amorphous InGaZnO4, O atom (neighbours Ga at 1.79 Å (which has 4 O), Zn at 1.98 Å (3 O), In at 2.11 Å (6 O); 3.61 Å from the defect) at an O vacancy holding one H (charge -1; as H on metal; the missing O was bonded to 1 In, 1 Ga and 2 Zn; nearest metals Ga at 2.0 Å, In at 2.1 Å, Zn at 2.3 Å, Zn at 2.4 Å and In at 3.6 Å)
functional: LAK on r²SCAN geometries
remark: such values missed their lab check; a learned potential made the glass; it may ionize in a larger cell; metals trap two of the electrons, and in HSE06 such forms are almost never as stable as charge +1
C_Q(¹⁷O): 4.19 MHz
asymmetry η$_{Q}$ of the quadrupole coupling tensor: 0.83